DFT results

GGA-PBEsol predicts that diffusion of the interstitial N along the Σ3 (112)[11̄0] symmetric tilt grain boundary in CsCl-type RuAl (remark: not checked against measurements) has a migration barrier (along [1-10]) of 1.92 eV, a migration barrier (along [11-1]) of 2.57 eV, a migration barrier in the easiest direction minus the bulk's of 0.12 eV and a migration barrier in the easiest direction minus the bulk's, plus the segregation energy of -0.93 eV.

PBEsol on r2SCAN geometries predicts that Snᵢ migration in NbSi₂ (P6₂22) (remark: not checked against measurements) has a migration barrier (along [001]) of 2.20 eV, a migration barrier (in all three dimensions) of 2.60 eV and a solution energy at the highest saddle (against bulk Sn) of 6.70 eV.

r²SCAN gives Y diffusion by exchange with a vacancy in TaSi₂ (P6₂22) (on the Ta sublattice, in a pair with one Ta vacancy) (remark: not checked against measurements; an upper bound; activation energies built on it missed their lab check) a migration barrier (along [001]) of 5.90 eV, a upper bound on the migration barrier (in all three dimensions) of 5.92 eV and a top of the highest hop in which the guest moves (above the lowest guest-vacancy pair) of 4.79 eV.

PBEsol on r2SCAN geometries gives Pd diffusion by exchange with a vacancy in V₂N (P3̄1m) (substituting for V, as a complex with a vacant V site) (remark: not checked against measurements; activation energies built on it missed their lab check) a migration barrier (in all three dimensions) of 2.83 eV and a top of the highest hop in which the guest moves (above the lowest guest-vacancy pair) of 0.99 eV.

optB86b-vdW on r2SCAN geometries predicts that Fe diffusion by exchange with a vacancy in Ta₂C (P3̄m1) (on the Ta sublattice, in a pair with one Ta vacancy) (remark: not checked against measurements; activation energies built on it missed their lab check) has a migration barrier (within the (001) plane) of 2.77 eV, a upper bound on the migration barrier (in all three dimensions) of 4.27 eV and a top of the highest hop in which the guest moves (above the lowest guest-vacancy pair) of 2.60 eV.

r²SCAN predicts that Cd diffusion by exchange with a vacancy in Ir (Fm3̄m) (on the Ir sublattice, in a pair with one Ir vacancy) (remark: not checked against measurements) has a migration barrier (in all three dimensions) of 2.57 eV, a top of the highest hop in which the guest moves (above the lowest guest-vacancy pair) of 0.84 eV and a solute-vacancy binding energy (positive if they attract) of 0.27 eV.

r²SCAN predicts that diffusion of the pair of substitutional Mg and a vacancy on Al sites in bulk θ-CuAl2 (remark: not checked against measurements) has a migration barrier of 1.03 eV.

GGA-PBEsol gives diffusion of the pair of substitutional S and a vacancy on Si sites along the (103)[010] symmetric tilt grain boundary in C11b MoSi2 (remark: not checked against measurements) a migration barrier (along [010]) of 1.92 eV, a migration barrier (along [-301]) of 2.39 eV, a migration barrier in the easiest direction minus the bulk's of 0.80 eV and a migration barrier in the easiest direction minus the bulk's, plus the segregation energy of -0.52 eV.